CdBeSe2 [No. 26], (110) surface, 13.5 Å thick layer by DFT (r2SCAN) -> valence band maximum below the vacuum level 5.97 eV
ZnRbP [No. 187], (11-20) surface, 8.1 Å thick layer by SG4 -> valence band maximum below the vacuum level 3.15 eV
ZrO2 [No. 12], (010) surface, 7.4 Å thick layer by HISS+SOC -> valence band maximum below the vacuum level 7.88 eV
SmNa3Br6 [No. 148], (11-20) surface, 3.7 Å thick layer by DFT (r2SCAN) -> valence band maximum below the vacuum level 6.92 eV